{"compound": "tantalum(V) oxide (Ta₂O₅)", "space_group": "Pmm2", "method": "PBEsol", "electron effective mass [electron masses]": 0.56}
{"compound": "Sr₂PbMoO₆", "space_group": "Fm3̄m", "system": "at a pressure of 4.5 GPa", "method": "PBE", "remark": "doubtful: the gap is so narrow that the bands may be inverted", "electron effective mass [electron masses]": 1.61}
{"compound": "rutile stannic oxide", "space_group": "P4₂/mnm", "system": "ε_biax = +1.5% in the (110) plane, all other strains zero", "experiment": "unstrained SnO2 (P42/mnm): electron mass = 0.3 m_e (density-of-states)", "method": "r²SCAN", "electron effective mass [electron masses]": 0.19}
{"compound": "SrMgCl₄", "space_group": "R3̄m", "method": "LDA", "electron effective mass [electron masses]": 0.37}
{"compound": "SnZnO₂", "space_group": "P4mm", "system": "at a pressure of 1.5 GPa", "method": "r2SCAN+rVV10", "electron effective mass [electron masses]": 0.46}
{"compound": "CdCo₂SnO₆", "space_group": "R3", "method": "PBEsol+U", "electron effective mass [electron masses]": 2.11}
{"compound": "La₄CdOS₆", "space_group": "P6₃mc", "method": "r²SCAN", "electron effective mass [electron masses]": 6.73}
{"compound": "Al₂PSb", "space_group": "R3m", "method": "PBEsol", "electron effective mass [electron masses]": 0.16}
{"compound": "calcium selenogallate (CaGa₂Se₄)", "space_group": "I4̄", "method": "r²SCAN", "electron effective mass [electron masses]": 0.28}
{"compound": "Bi₂Sb₄SeTe₈", "space_group": "Cm", "system": "ε_biax = +4.5% in the (100) plane, all other strains zero", "method": "PBE+D3(BJ)", "remark": "doubtful: the gap is so narrow that the bands may be inverted", "electron effective mass [electron masses]": 0.12}
{"compound": "CdSn₅S₆", "space_group": "Pm", "system": "under biaxial strain of +1.5% in the (010) plane", "method": "LDA", "electron effective mass [electron masses]": 0.32}
{"compound": "aluminium tantalate (AlTaO₄)", "space_group": "C2/m", "system": "under biaxial strain of -2% in the (001) plane", "method": "PBE", "electron effective mass [electron masses]": 1.10}